Relaxed structures from a DFT study of HCOOH adsorbed on Ru(10-15) precovered with 8.9 CO per nm²

They can include metastable forms and reference structures, such as a clean host or a free molecule. Learned potentials proposed many of the starting structures, and made any amorphous part.

A slab (C13H2O14Ru80), relaxed in rev-vdW-DF2 with the first 40 atoms held:
109
Lattice="12.5651 0 0 -1.1695 10.7792 0 0 0 25" pbc="T T F"
Ru 6.883 0.747 6
Ru 6.591 3.442 6
Ru 6.299 6.136 6
Ru 6.006 8.831 6
Ru 0.308 0.034 6.134
Ru 0.016 2.728 6.134
Ru -0.276 5.423 6.134
Ru -0.569 8.118 6.134
Ru 4.544 1.856 6.803
Ru 4.252 4.551 6.803
Ru 3.96 7.246 6.803
Ru 3.667 9.941 6.803
Ru 10.535 1.143 6.937
Ru 10.242 3.838 6.937
Ru 9.95 6.533 6.937
Ru 9.657 9.227 6.937
Ru 2.498 0.271 7.607
Ru 2.205 2.966 7.607
Ru 1.913 5.661 7.607
Ru 1.621 8.355 7.607
Ru 8.196 2.252 7.741
Ru 7.903 4.947 7.741
Ru 7.611 7.642 7.741
Ru 7.318 10.337 7.741
Ru 0.159 1.381 8.411
Ru -0.134 4.075 8.411
Ru -0.426 6.77 8.411
Ru -0.718 9.465 8.411
Ru 6.149 0.667 8.544
Ru 5.857 3.362 8.544
Ru 5.564 6.057 8.544
Ru 5.272 8.752 8.544
Ru 10.385 2.49 9.214
Ru 10.092 5.185 9.214
Ru 9.8 7.88 9.214
Ru 9.508 10.574 9.214
Ru 3.81 1.777 9.348
Ru 3.518 4.471 9.348
Ru 3.225 7.166 9.348
Ru 2.933 9.861 9.348
Ru 8.334 0.903 10.001
Ru 8.052 3.601 9.992
Ru 7.749 6.293 10.003
Ru 7.466 8.99 9.994
Ru 1.76 0.187 10.123
Ru 1.464 2.892 10.135
Ru 1.179 5.571 10.138
Ru 0.876 8.278 10.116
Ru 6.007 2.008 10.765
Ru 5.704 4.724 10.762
Ru 5.42 7.388 10.759
Ru 5.124 10.103 10.764
Ru 11.946 1.299 10.899
Ru 11.692 3.993 10.933
Ru 11.365 6.683 10.895
Ru 11.1 9.385 10.922
Ru 3.92 0.419 11.625
Ru 3.632 3.137 11.578
Ru 3.348 5.812 11.614
Ru 3.036 8.507 11.576
Ru 9.632 2.404 11.693
Ru 9.335 5.109 11.695
Ru 9.046 7.794 11.698
Ru 8.756 10.493 11.699
Ru 0.752 9.615 12.322
Ru 1.573 1.508 12.434
Ru 1.325 4.223 12.405
Ru 0.974 6.941 12.43
Ru 7.602 0.823 12.461
Ru 7.326 3.532 12.544
Ru 7.004 6.215 12.463
Ru 6.74 8.902 12.546
Ru 11.8 2.653 13.198
Ru 11.506 5.327 13.193
Ru 11.227 8.051 13.193
Ru 10.949 10.718 13.192
Ru 5.298 1.904 13.292
Ru 4.979 4.639 13.347
Ru 4.68 7.311 13.345
Ru 4.389 10.05 13.294
C 2.005 1.204 14.261
C 1.181 7.15 14.314
C 7.363 8.951 14.349
C 10.944 1.157 14.393
C 7.914 3.616 14.356
C 10.331 6.604 14.376
O 2.126 4.399 14.496
C 6.143 0.646 14.713
C 11.293 3.964 14.717
C 4.965 3.216 14.825
C 4.207 8.674 14.81
C 10.964 9.357 14.764
C 4.82 6.001 14.87
O 10.18 1.074 15.277
O 9.565 6.519 15.258
O 2.269 1.042 15.378
O 7.702 8.987 15.448
O 8.206 3.652 15.469
O 1.321 7.247 15.459
C 1.764 4.08 15.642
O 6.642 0.695 15.776
H 0.912 3.419 15.85
O 11.097 3.945 15.875
O 3.88 8.733 15.934
O 10.933 9.368 15.934
O 4.755 3.102 15.976
O 4.66 5.961 16.046
H 3.147 5.055 16.54
O 2.346 4.491 16.731

A slab (C13H2O14Ru80), relaxed in rev-vdW-DF2 with the first 40 atoms held:
109
Lattice="12.5651 0 0 -1.1695 10.7792 0 0 0 25" pbc="T T F"
Ru 6.883 0.747 6
Ru 6.591 3.442 6
Ru 6.299 6.136 6
Ru 6.006 8.831 6
Ru 0.308 0.034 6.134
Ru 0.016 2.728 6.134
Ru -0.276 5.423 6.134
Ru -0.569 8.118 6.134
Ru 4.544 1.856 6.803
Ru 4.252 4.551 6.803
Ru 3.96 7.246 6.803
Ru 3.667 9.941 6.803
Ru 10.535 1.143 6.937
Ru 10.242 3.838 6.937
Ru 9.95 6.533 6.937
Ru 9.657 9.227 6.937
Ru 2.498 0.271 7.607
Ru 2.205 2.966 7.607
Ru 1.913 5.661 7.607
Ru 1.621 8.355 7.607
Ru 8.196 2.252 7.741
Ru 7.903 4.947 7.741
Ru 7.611 7.642 7.741
Ru 7.318 10.337 7.741
Ru 0.159 1.381 8.411
Ru -0.134 4.075 8.411
Ru -0.426 6.77 8.411
Ru -0.718 9.465 8.411
Ru 6.149 0.667 8.544
Ru 5.857 3.362 8.544
Ru 5.564 6.057 8.544
Ru 5.272 8.752 8.544
Ru 10.385 2.49 9.214
Ru 10.092 5.185 9.214
Ru 9.8 7.88 9.214
Ru 9.508 10.574 9.214
Ru 3.81 1.777 9.348
Ru 3.518 4.471 9.348
Ru 3.225 7.166 9.348
Ru 2.933 9.861 9.348
Ru 8.331 0.907 9.992
Ru 8.044 3.601 9.998
Ru 7.748 6.289 9.989
Ru 7.438 8.989 10.003
Ru 1.752 0.19 10.116
Ru 1.471 2.884 10.133
Ru 1.178 5.583 10.118
Ru 0.894 8.28 10.114
Ru 5.993 2.029 10.762
Ru 5.698 4.688 10.766
Ru 5.41 7.412 10.772
Ru 5.125 10.097 10.772
Ru 11.981 1.291 10.932
Ru 11.671 4.013 10.93
Ru 11.387 6.703 10.913
Ru 11.102 9.37 10.923
Ru 3.902 0.429 11.58
Ru 3.64 3.13 11.637
Ru 3.353 5.806 11.575
Ru 3.059 8.506 11.639
Ru 9.619 2.404 11.698
Ru 9.333 5.097 11.702
Ru 9.068 7.762 11.711
Ru 8.767 10.538 11.715
Ru 1.602 1.516 12.324
Ru 1.281 4.206 12.431
Ru 1.012 6.941 12.422
Ru 0.7 9.644 12.44
Ru 7.592 0.862 12.536
Ru 7.314 3.519 12.458
Ru 7.018 6.177 12.532
Ru 6.762 8.916 12.576
Ru 11.223 7.994 13.147
Ru 12.142 0.03 13.184
Ru 11.797 2.633 13.214
Ru 11.497 5.322 13.164
C 8.707 9.131 13.196
Ru 5.25 1.962 13.329
Ru 5.001 4.604 13.339
Ru 4.716 7.356 13.323
Ru 4.41 9.98 13.307
O 9.578 9.224 14.174
C 8.19 0.98 14.344
C 1.71 3.885 14.263
C 7.65 6.163 14.317
C 1.476 6.998 14.264
C 0.802 9.965 14.32
C 10.681 3.812 14.396
C 5.283 8.767 14.738
C 5.077 0.558 14.797
C 11.793 1.318 14.769
C 5.646 3.31 14.824
C 4.619 5.946 14.836
O 11.188 6.773 14.955
O 8.533 1.027 15.443
O 1.958 3.713 15.38
O 10.002 3.881 15.357
O 8.012 6.176 15.416
O 1.666 7.032 15.404
O 0.88 10.107 15.468
H 9.89 8.58 15.785
O 5.739 8.819 15.823
O 4.768 0.464 15.924
O 11.684 1.176 15.929
O 6.035 3.353 15.931
O 4.373 5.957 15.982
C 10.746 6.913 16.12
O 10.125 7.968 16.546
H 10.882 6.12 16.867

A slab (C13H2O14Ru80), relaxed in rev-vdW-DF2 with the first 40 atoms held:
109
Lattice="12.5651 0 0 -1.1695 10.7792 0 0 0 25" pbc="T T F"
Ru 6.883 0.747 6
Ru 6.591 3.442 6
Ru 6.299 6.136 6
Ru 6.006 8.831 6
Ru 0.308 0.034 6.134
Ru 0.016 2.728 6.134
Ru -0.276 5.423 6.134
Ru -0.569 8.118 6.134
Ru 4.544 1.856 6.803
Ru 4.252 4.551 6.803
Ru 3.96 7.246 6.803
Ru 3.667 9.941 6.803
Ru 10.535 1.143 6.937
Ru 10.242 3.838 6.937
Ru 9.95 6.533 6.937
Ru 9.657 9.227 6.937
Ru 2.498 0.271 7.607
Ru 2.205 2.966 7.607
Ru 1.913 5.661 7.607
Ru 1.621 8.355 7.607
Ru 8.196 2.252 7.741
Ru 7.903 4.947 7.741
Ru 7.611 7.642 7.741
Ru 7.318 10.337 7.741
Ru 0.159 1.381 8.411
Ru -0.134 4.075 8.411
Ru -0.426 6.77 8.411
Ru -0.718 9.465 8.411
Ru 6.149 0.667 8.544
Ru 5.857 3.362 8.544
Ru 5.564 6.057 8.544
Ru 5.272 8.752 8.544
Ru 10.385 2.49 9.214
Ru 10.092 5.185 9.214
Ru 9.8 7.88 9.214
Ru 9.508 10.574 9.214
Ru 3.81 1.777 9.348
Ru 3.518 4.471 9.348
Ru 3.225 7.166 9.348
Ru 2.933 9.861 9.348
Ru 8.332 0.903 9.997
Ru 8.055 3.605 10.004
Ru 7.753 6.294 10.014
Ru 7.471 8.987 10.006
Ru 1.765 0.182 10.122
Ru 1.459 2.892 10.116
Ru 1.179 5.575 10.12
Ru 0.872 8.277 10.114
Ru 5.993 2.003 10.766
Ru 5.702 4.714 10.763
Ru 5.414 7.401 10.765
Ru 5.115 10.109 10.764
Ru 11.956 1.295 10.879
Ru 11.386 6.682 10.926
Ru 11.689 4.008 10.951
Ru 11.106 9.365 10.963
Ru 3.926 0.429 11.636
Ru 3.619 3.117 11.571
Ru 3.34 5.808 11.62
Ru 3.031 8.524 11.566
Ru 9.612 2.401 11.693
Ru 8.744 10.496 11.691
Ru 9.363 5.077 11.789
Ru 9.061 7.824 11.779
Ru 1.315 4.242 12.334
Ru 0.727 9.595 12.328
Ru 1.586 1.523 12.414
Ru 1.05 6.926 12.445
Ru 7.59 0.83 12.458
Ru 7.289 3.494 12.546
Ru 6.926 6.21 12.509
Ru 6.701 8.934 12.545
Ru 11.83 2.639 13.171
Ru 11.626 5.338 13.186
Ru 11.334 8.094 13.231
Ru 10.93 10.721 13.182
Ru 5.269 1.911 13.329
Ru 4.927 4.652 13.326
C 8.909 6.425 13.299
Ru 4.661 7.306 13.322
Ru 4.365 10.053 13.332
C 1.925 1.359 14.29
C 7.929 3.474 14.338
C 1.501 6.798 14.288
C 7.313 9.126 14.341
C 10.975 1.246 14.411
O 8.645 6.414 14.488
C -0.381 3.728 14.724
C 11.028 9.569 14.742
C 5.924 0.642 14.82
C 4.711 3.253 14.805
C 5.268 6.022 14.831
C 4.192 8.675 14.821
O 11.31 6.544 14.977
O 10.287 1.164 15.356
O 2.114 1.251 15.424
O 8.304 3.481 15.429
O 1.707 6.693 15.421
O 7.666 9.224 15.433
O -0.079 3.943 15.838
O 6.313 0.697 15.926
O 4.356 3.196 15.92
O 11.014 9.473 15.932
O 5.616 6.061 15.95
C 10.709 6.262 16.048
O 3.893 8.622 15.953
H 10.423 5.23 16.286
H 10.664 8.06 16.67
O 10.415 7.124 16.959

A slab (C13H2O14Ru80), relaxed in rev-vdW-DF2 with the first 40 atoms held:
109
Lattice="12.5651 0 0 -1.1695 10.7792 0 0 0 25" pbc="T T F"
Ru 6.883 0.747 6
Ru 6.591 3.442 6
Ru 6.299 6.136 6
Ru 6.006 8.831 6
Ru 0.308 0.034 6.134
Ru 0.016 2.728 6.134
Ru -0.276 5.423 6.134
Ru -0.569 8.118 6.134
Ru 4.544 1.856 6.803
Ru 4.252 4.551 6.803
Ru 3.96 7.246 6.803
Ru 3.667 9.941 6.803
Ru 10.535 1.143 6.937
Ru 10.242 3.838 6.937
Ru 9.95 6.533 6.937
Ru 9.657 9.227 6.937
Ru 2.498 0.271 7.607
Ru 2.205 2.966 7.607
Ru 1.913 5.661 7.607
Ru 1.621 8.355 7.607
Ru 8.196 2.252 7.741
Ru 7.903 4.947 7.741
Ru 7.611 7.642 7.741
Ru 7.318 10.337 7.741
Ru 0.159 1.381 8.411
Ru -0.134 4.075 8.411
Ru -0.426 6.77 8.411
Ru -0.718 9.465 8.411
Ru 6.149 0.667 8.544
Ru 5.857 3.362 8.544
Ru 5.564 6.057 8.544
Ru 5.272 8.752 8.544
Ru 10.385 2.49 9.214
Ru 10.092 5.185 9.214
Ru 9.8 7.88 9.214
Ru 9.508 10.574 9.214
Ru 3.81 1.777 9.348
Ru 3.518 4.471 9.348
Ru 3.225 7.166 9.348
Ru 2.933 9.861 9.348
Ru 8.342 0.906 9.99
Ru 8.043 3.6 10.004
Ru 7.76 6.296 9.992
Ru 7.458 8.988 10.001
Ru 1.752 0.196 10.119
Ru 1.47 2.89 10.148
Ru 1.172 5.566 10.133
Ru 0.887 8.276 10.115
Ru 5.999 2.024 10.766
Ru 5.711 4.701 10.767
Ru 5.413 7.414 10.771
Ru 5.125 10.09 10.766
Ru 11.974 1.294 10.924
Ru 11.669 3.998 10.909
Ru 11.384 6.695 10.917
Ru 11.079 9.37 10.89
Ru 3.915 0.429 11.573
Ru 3.627 3.115 11.624
Ru 3.343 5.824 11.567
Ru 3.057 8.511 11.636
Ru 9.631 2.409 11.69
Ru 9.345 5.099 11.696
Ru 9.054 7.801 11.696
Ru 8.756 10.496 11.694
Ru 1.611 1.544 12.326
Ru 1.265 4.199 12.406
Ru 1.045 6.93 12.412
Ru 0.69 9.641 12.435
Ru 7.623 0.829 12.54
Ru 7.307 3.521 12.464
Ru 7.046 6.217 12.539
Ru 6.726 8.918 12.465
Ru 11.838 2.643 13.178
Ru 11.516 5.326 13.2
Ru 11.21 8.026 13.206
Ru 10.931 10.752 13.189
Ru 5.265 1.965 13.314
Ru 4.997 4.602 13.308
Ru 4.719 7.358 13.335
Ru 4.414 9.992 13.318
C 8.252 0.917 14.339
C 7.671 6.266 14.341
C 1.518 7.073 14.252
C 0.843 10.03 14.299
C 10.029 9.248 14.374
C 10.75 3.907 14.468
O 2.083 4.242 14.458
C 11.827 1.232 14.748
C 5.133 0.575 14.81
C 5.742 3.333 14.77
C 4.654 5.966 14.789
C 11.097 6.681 14.754
C 5.138 8.751 14.801
O 9.259 9.204 15.256
O 8.589 0.967 15.439
O 10.031 3.781 15.385
O 7.993 6.287 15.446
O 1.739 7.151 15.384
O 0.97 10.229 15.433
C 1.766 3.808 15.578
H 0.893 3.162 15.76
O 4.849 0.539 15.947
O 11.793 1.273 15.921
O 6.168 3.389 15.865
O 4.377 5.894 15.944
O 10.995 6.651 15.919
O 5.557 8.803 15.896
H 3.202 4.692 16.473
O 2.442 4.067 16.661

A slab (C13H2O14Ru80), relaxed in rev-vdW-DF2 with the first 40 atoms held:
109
Lattice="12.5651 0 0 -1.1695 10.7792 0 0 0 25" pbc="T T F"
Ru 6.883 0.747 6
Ru 6.591 3.442 6
Ru 6.299 6.136 6
Ru 6.006 8.831 6
Ru 0.308 0.034 6.134
Ru 0.016 2.728 6.134
Ru -0.276 5.423 6.134
Ru -0.569 8.118 6.134
Ru 4.544 1.856 6.803
Ru 4.252 4.551 6.803
Ru 3.96 7.246 6.803
Ru 3.667 9.941 6.803
Ru 10.535 1.143 6.937
Ru 10.242 3.838 6.937
Ru 9.95 6.533 6.937
Ru 9.657 9.227 6.937
Ru 2.498 0.271 7.607
Ru 2.205 2.966 7.607
Ru 1.913 5.661 7.607
Ru 1.621 8.355 7.607
Ru 8.196 2.252 7.741
Ru 7.903 4.947 7.741
Ru 7.611 7.642 7.741
Ru 7.318 10.337 7.741
Ru 0.159 1.381 8.411
Ru -0.134 4.075 8.411
Ru -0.426 6.77 8.411
Ru -0.718 9.465 8.411
Ru 6.149 0.667 8.544
Ru 5.857 3.362 8.544
Ru 5.564 6.057 8.544
Ru 5.272 8.752 8.544
Ru 10.385 2.49 9.214
Ru 10.092 5.185 9.214
Ru 9.8 7.88 9.214
Ru 9.508 10.574 9.214
Ru 3.81 1.777 9.348
Ru 3.518 4.471 9.348
Ru 3.225 7.166 9.348
Ru 2.933 9.861 9.348
Ru 8.334 0.903 9.999
Ru 8.05 3.6 9.992
Ru 7.749 6.293 10.001
Ru 7.465 8.99 9.99
Ru 1.768 0.183 10.139
Ru 1.459 2.888 10.117
Ru 1.175 5.578 10.121
Ru 0.879 8.282 10.137
Ru 6.004 2.006 10.766
Ru 5.704 4.717 10.766
Ru 5.418 7.394 10.765
Ru 5.121 10.107 10.765
Ru 11.949 1.294 10.893
Ru 11.685 3.995 10.923
Ru 11.364 6.686 10.895
Ru 11.107 9.387 10.928
Ru 3.925 0.42 11.643
Ru 3.618 3.127 11.572
Ru 3.335 5.809 11.633
Ru 3.042 8.517 11.576
Ru 9.632 2.406 11.696
Ru 9.34 5.105 11.697
Ru 9.048 7.793 11.693
Ru 8.754 10.494 11.691
Ru 1.331 4.236 12.324
Ru 1.552 1.552 12.423
Ru 0.977 6.9 12.432
Ru 0.748 9.633 12.395
Ru 7.604 0.829 12.463
Ru 7.326 3.525 12.54
Ru 7.017 6.213 12.461
Ru 6.748 8.906 12.539
Ru 11.8 2.663 13.198
Ru 11.525 5.329 13.194
Ru 11.196 8.034 13.193
Ru 10.903 10.71 13.2
Ru 5.289 1.9 13.309
Ru 4.967 4.654 13.322
Ru 4.706 7.292 13.314
Ru 4.421 10.047 13.313
C 1.654 1.919 14.29
C 7.942 3.599 14.345
C 1.323 6.708 14.299
C 7.372 8.967 14.341
C 10.918 1.191 14.396
C 10.36 6.573 14.407
O 1.143 9.602 14.594
C 10.884 9.37 14.739
C 6.074 0.67 14.759
C 4.804 3.251 14.8
C 11.519 3.96 14.767
C 5.408 6.025 14.795
C 4.278 8.637 14.791
O 10.165 1.116 15.29
O 9.609 6.479 15.302
O 1.77 2.093 15.433
O 8.273 3.638 15.447
O 1.533 6.604 15.431
O 7.707 9 15.442
C 1.571 10.135 15.622
H 3.579 0.067 15.651
O 6.519 0.71 15.848
O 4.495 3.182 15.93
O 11.479 3.979 15.936
O 5.823 6.073 15.892
O 3.955 8.608 15.923
O 10.882 9.339 15.92
H 0.252 9.355 16.735
O 1.063 9.914 16.811

A slab (C12O12Ru80), relaxed in rev-vdW-DF2 with the first 40 atoms held:
104
Lattice="12.5651 0 0 -1.1695 10.7792 0 0 0 25" pbc="T T F"
Ru 6.883 0.747 6
Ru 6.591 3.442 6
Ru 6.299 6.136 6
Ru 6.006 8.831 6
Ru 0.308 0.034 6.134
Ru 0.016 2.728 6.134
Ru -0.276 5.423 6.134
Ru -0.569 8.118 6.134
Ru 4.544 1.856 6.803
Ru 4.252 4.551 6.803
Ru 3.96 7.246 6.803
Ru 3.667 9.941 6.803
Ru 10.535 1.143 6.937
Ru 10.242 3.838 6.937
Ru 9.95 6.533 6.937
Ru 9.657 9.227 6.937
Ru 2.498 0.271 7.607
Ru 2.205 2.966 7.607
Ru 1.913 5.661 7.607
Ru 1.621 8.355 7.607
Ru 8.196 2.252 7.741
Ru 7.903 4.947 7.741
Ru 7.611 7.642 7.741
Ru 7.318 10.337 7.741
Ru 0.159 1.381 8.411
Ru -0.134 4.075 8.411
Ru -0.426 6.77 8.411
Ru -0.718 9.465 8.411
Ru 6.149 0.667 8.544
Ru 5.857 3.362 8.544
Ru 5.564 6.057 8.544
Ru 5.272 8.752 8.544
Ru 10.385 2.49 9.214
Ru 10.092 5.185 9.214
Ru 9.8 7.88 9.214
Ru 9.508 10.574 9.214
Ru 3.81 1.777 9.348
Ru 3.518 4.471 9.348
Ru 3.225 7.166 9.348
Ru 2.933 9.861 9.348
Ru 8.333 0.907 9.992
Ru 8.043 3.599 9.997
Ru 7.746 6.286 9.989
Ru 7.438 8.988 10.003
Ru 1.754 0.192 10.118
Ru 1.473 2.882 10.135
Ru 1.179 5.586 10.12
Ru 0.895 8.278 10.115
Ru 5.992 2.029 10.763
Ru 5.698 4.688 10.765
Ru 5.412 7.412 10.772
Ru 5.123 10.094 10.771
Ru 11.984 1.289 10.931
Ru 11.669 4.009 10.907
Ru 11.379 6.711 10.914
Ru 11.094 9.366 10.912
Ru 3.907 0.432 11.581
Ru 3.647 3.127 11.635
Ru 3.352 5.808 11.577
Ru 3.06 8.506 11.64
Ru 9.623 2.405 11.7
Ru 9.334 5.093 11.712
Ru 9.072 7.759 11.708
Ru 8.764 10.535 11.72
Ru 1.589 1.516 12.332
Ru 1.286 4.203 12.428
Ru 0.981 6.933 12.443
Ru 0.704 9.644 12.443
Ru 7.593 0.859 12.535
Ru 7.317 3.522 12.457
Ru 7.014 6.179 12.531
Ru 6.768 8.914 12.575
Ru 11.511 5.3 13.116
Ru 11.233 8.035 13.134
Ru 12.139 0.008 13.183
Ru 11.803 2.644 13.216
C 8.729 9.114 13.205
Ru 5.258 1.964 13.331
Ru 5.002 4.607 13.337
Ru 4.707 7.359 13.32
Ru 4.415 9.985 13.312
C 1.762 3.814 14.239
O 9.615 9.159 14.153
C 8.183 0.996 14.347
C 7.669 6.229 14.324
C 1.265 6.892 14.326
C 0.897 9.934 14.32
C 10.719 3.897 14.431
C 5.098 0.566 14.807
C 11.762 1.331 14.763
C 5.625 3.321 14.834
C 4.542 5.946 14.821
C 5.236 8.755 14.761
O 2.039 3.595 15.34
O 8.516 1.061 15.447
O 10.04 3.942 15.387
O 8.046 6.283 15.411
O 1.402 6.874 15.473
O 1.003 10.078 15.463
O 4.806 0.482 15.939
O 11.655 1.18 15.918
O 5.994 3.365 15.946
O 5.666 8.803 15.854
O 4.23 5.948 15.95
